DFT results

amorphous Si4O5N2, Cu on Si's site | HSE06 hybrid DFT (remark: this method failed its lab check in oxides; a learned potential made the glass; HSE06 spreads holes too much in silica; the carrier often lies away from the defect) | CTL standard deviation across sites, (0/-1), relative to E_VBM: 0.35 eV
tantalum-oxygen glass (28.6 at.% Ta and 71.4 at.% O), Se at the Ta position (Se_Ta) | HSE06 hybrid DFT (remark: this method failed its lab check; a learned potential made the glass) | CTL standard deviation across sites, (+1/0), relative to E_VBM: 0.47 eV | CTL standard deviation across sites, (0/-1), relative to E_VBM: 0.27 eV | CTL standard deviation across sites, (+1/-1), relative to E_VBM: 0.29 eV